When cubic Li₂PdSn (F-43m, cubic) is calculated with DFT-r2SCAN, the hyperbolic bandwidth is 0.00 eV, the C*_ab is 47, the CIE 1976 lightness (L*) is 92, the CIELAB a* is -8, the CIELAB b* is 46 and the minimum plasma energy over polarizations is 7.32 eV.
We ran DFT-r2SCAN on PdCuGe (P-62m) and found that its hyperbolic bandwidth is 0.00 eV, its C*_ab is 10, its CIE 1976 lightness (L*) is 75, its CIELAB a* is 9, its CIELAB b* is 5 and its minimum plasma energy over polarizations is 4.88 eV.
We ran DFT-r2SCAN on hexagonal AlZr₈N₇ (P6₃/mmc, hexagonal) and found that its hyperbolic bandwidth is 0.00 eV, its C*_ab is 10, its CIE 1976 lightness (L*) is 85, its CIELAB a* is 2, its CIELAB b* is 10 and its minimum plasma energy over polarizations is 2.59 eV.
When rhombohedral Pb₅Te₂ (R-3m, rhombohedral) is calculated with DFT-r2SCAN, the hyperbolic bandwidth is 0.00 eV, the C*_ab is 5, the CIE 1976 lightness (L*) is 86, the CIELAB a* is -5, the CIELAB b* is 1 and the minimum plasma energy over polarizations is 2.10 eV.
When hexagonal Mg₂Hg (P6₂22, hexagonal) is calculated with DFT-r2SCAN, the hyperbolic bandwidth is 0.00 eV, the C*_ab is 1, the CIE 1976 lightness (L*) is 94, the CIELAB a* is 0.00, the CIELAB b* is 1 and the minimum plasma energy over polarizations is 4.98 eV.
We ran DFT-r2SCAN on cubic Ta₈CN₇ (Fm-3m, cubic) and found that its hyperbolic bandwidth is 0.00 eV, its C*_ab is 2, its CIE 1976 lightness (L*) is 94, its CIELAB a* is 1, its CIELAB b* is 1 and its minimum plasma energy over polarizations is 7.89 eV.
We ran DFT-r2SCAN on tetragonal Sc₄PdAu₅ (P4/mmm, tetragonal) and found that its hyperbolic bandwidth is 0.00 eV, its C*_ab is 3, its CIE 1976 lightness (L*) is 69, its CIELAB a* is 2, its CIELAB b* is -2 and its minimum plasma energy over polarizations is 4.19 eV.
We ran DFT-r2SCAN on Cu3Ga (Pm-3m) and found that its hyperbolic bandwidth is 0.00 eV, its C*_ab is 4, its CIE 1976 lightness (L*) is 85, its CIELAB a* is -4, its CIELAB b* is 2 and its minimum plasma energy over polarizations is 8.95 eV.
When hexagonal Li₃In₇ (P6₃mc, hexagonal) is calculated with DFT-r2SCAN, the hyperbolic bandwidth is 0.00 eV, the C*_ab is 1, the CIE 1976 lightness (L*) is 94, the CIELAB a* is 0.00, the CIELAB b* is 1 and the minimum plasma energy over polarizations is 4.49 eV.
We ran DFT-r2SCAN on hexagonal CaGeSi (P-6m2, hexagonal) and found that its hyperbolic bandwidth is 0.25 eV, its C*_ab is 4, its CIE 1976 lightness (L*) is 80, its CIELAB a* is 3, its CIELAB b* is 3 and its minimum plasma energy over polarizations is 3.76 eV.
We ran DFT-r2SCAN on Al20Si4P15 (I-4m2) and found that its hyperbolic bandwidth is 0.33 eV, its C*_ab is 5, its CIE 1976 lightness (L*) is 62, its CIELAB a* is -3, its CIELAB b* is -4 and its minimum plasma energy over polarizations is 0.00 eV.
We ran DFT-r2SCAN on PdCu4Cd4In (R3m) and found that its hyperbolic bandwidth is 0.00 eV, its C*_ab is 10, its CIE 1976 lightness (L*) is 77, its CIELAB a* is 10, its CIELAB b* is 0.0 and its minimum plasma energy over polarizations is 7.74 eV.
We ran DFT-r2SCAN on rhombohedral Sc₃Ti₄N₇ (R3, rhombohedral) and found that its hyperbolic bandwidth is 0.00 eV, its C*_ab is 35, its CIE 1976 lightness (L*) is 53, its CIELAB a* is 34, its CIELAB b* is 9 and its minimum plasma energy over polarizations is 4.71 eV.
When Ti5N6 (C2/m) is calculated with DFT-r2SCAN, the hyperbolic bandwidth is 0.00 eV, the C*_ab is 4, the CIE 1976 lightness (L*) is 61, the CIELAB a* is -2, the CIELAB b* is -3 and the minimum plasma energy over polarizations is 3.89 eV.
We ran DFT-r2SCAN on orthorhombic Ta₃SiC (Cmcm, orthorhombic) and found that its hyperbolic bandwidth is 0.00 eV, its C*_ab is 4, its CIE 1976 lightness (L*) is 77, its CIELAB a* is 4, its CIELAB b* is 1 and its minimum plasma energy over polarizations is 3.23 eV.
When trigonal FeCo₂Si₆ (P-3m1, trigonal) is calculated with DFT-r2SCAN, the hyperbolic bandwidth is 0.00 eV, the C*_ab is 20, the CIE 1976 lightness (L*) is 63, the CIELAB a* is 20, the CIELAB b* is 3 and the minimum plasma energy over polarizations is 4.33 eV.
When rhombohedral CaYP₂ (R-3m, rhombohedral) is calculated with DFT-r2SCAN, the hyperbolic bandwidth is 0.00 eV, the C*_ab is 13, the CIE 1976 lightness (L*) is 60, the CIELAB a* is 8, the CIELAB b* is 10 and the minimum plasma energy over polarizations is 2.74 eV.
We ran DFT-r2SCAN on Nb2ON2F (C2/m) and found that its hyperbolic bandwidth is 1.02 eV, its C*_ab is 16, its CIE 1976 lightness (L*) is 49, its CIELAB a* is 14, its CIELAB b* is -7 and its minimum plasma energy over polarizations is 0.75 eV.
When Y5Sn2Te5 (I4/mmm) is calculated with DFT-r2SCAN, the hyperbolic bandwidth is 1.01 eV, the C*_ab is 5, the CIE 1976 lightness (L*) is 59, the CIELAB a* is 0.00, the CIELAB b* is -5 and the minimum plasma energy over polarizations is 0.31 eV.
When trigonal ScCu₃Al₂ (P-3m1, trigonal) is calculated with DFT-r2SCAN, the hyperbolic bandwidth is 0.00 eV, the C*_ab is 2, the CIE 1976 lightness (L*) is 78, the CIELAB a* is 0.00, the CIELAB b* is 2 and the minimum plasma energy over polarizations is 5.20 eV.
We ran DFT-r2SCAN on SrMg3Ga2 (P6/mmm) and found that its hyperbolic bandwidth is 0.00 eV, its C*_ab is 4, its CIE 1976 lightness (L*) is 85, its CIELAB a* is 2, its CIELAB b* is 4 and its minimum plasma energy over polarizations is 5.06 eV.
We ran DFT-r2SCAN on tetragonal SrAl₅Si (P4/mmm, tetragonal) and found that its hyperbolic bandwidth is 0.23 eV, its C*_ab is 1, its CIE 1976 lightness (L*) is 91, its CIELAB a* is -1, its CIELAB b* is -1 and its minimum plasma energy over polarizations is 2.96 eV.
When La2Sc3S6 (C2/m) is calculated with DFT-r2SCAN, the hyperbolic bandwidth is 0.00 eV, the C*_ab is 9, the CIE 1976 lightness (L*) is 38, the CIELAB a* is 8, the CIELAB b* is -4 and the minimum plasma energy over polarizations is 3.60 eV.
We ran DFT-r2SCAN on tetragonal Pd₄ZnAl₃ (P4/mmm, tetragonal) and found that its hyperbolic bandwidth is 0.00 eV, its C*_ab is 43, its CIE 1976 lightness (L*) is 83, its CIELAB a* is 6, its CIELAB b* is 43 and its minimum plasma energy over polarizations is 7.21 eV.
When orthorhombic LiCd₂ (Immm, orthorhombic) is calculated with DFT-r2SCAN, the hyperbolic bandwidth is 0.00 eV, the C*_ab is 2, the CIE 1976 lightness (L*) is 86, the CIELAB a* is 1, the CIELAB b* is -1 and the minimum plasma energy over polarizations is 6.92 eV.
We ran DFT-r2SCAN on rhombohedral SrAl₃ (R-3m, rhombohedral) and found that its hyperbolic bandwidth is 0.00 eV, its C*_ab is 0.0, its CIE 1976 lightness (L*) is 85, its CIELAB a* is 0.00, its CIELAB b* is 0.0 and its minimum plasma energy over polarizations is 3.84 eV.
When PtTe (P63/mmc) is calculated with r²SCAN+rVV10, the hyperbolic bandwidth is 0.00 eV, the C*_ab is 15, the CIE 1976 lightness (L*) is 87, the CIELAB a* is -9, the CIELAB b* is 12 and the minimum plasma energy over polarizations is 6.33 eV.
We ran r²SCAN+rVV10 on tetragonal Hg₇Se₂ (P-4m2, tetragonal) and found that its hyperbolic bandwidth is 0.00 eV, its C*_ab is 2, its CIE 1976 lightness (L*) is 78, its CIELAB a* is 0.00, its CIELAB b* is 2 and its minimum plasma energy over polarizations is 2.50 eV.
When trigonal CaY₃Te₃I₂ (P3m1, trigonal) is calculated with r²SCAN+rVV10, the hyperbolic bandwidth is 0.66 eV, the C*_ab is 31, the CIE 1976 lightness (L*) is 56, the CIELAB a* is 1, the CIELAB b* is 31 and the minimum plasma energy over polarizations is 0.02 eV.
When ScTaNb4S18 (Pm) is calculated with DFT-r2SCAN, the hyperbolic bandwidth is 0.62 eV, the C*_ab is 5, the CIE 1976 lightness (L*) is 61, the CIELAB a* is 5, the CIELAB b* is -1 and the minimum plasma energy over polarizations is 0.48 eV.
We ran DFT-r2SCAN on Si2Te3 (P63/mmc) and found that its hyperbolic bandwidth is 0.38 eV, its C*_ab is 3, its CIE 1976 lightness (L*) is 75, its CIELAB a* is -1, its CIELAB b* is -3 and its minimum plasma energy over polarizations is 1.80 eV.
We ran DFT-r2SCAN on monoclinic HfTi₅N₄ (C2/m, monoclinic) and found that its hyperbolic bandwidth is 0.00 eV, its C*_ab is 4, its CIE 1976 lightness (L*) is 78, its CIELAB a* is 1, its CIELAB b* is 4 and its minimum plasma energy over polarizations is 2.58 eV.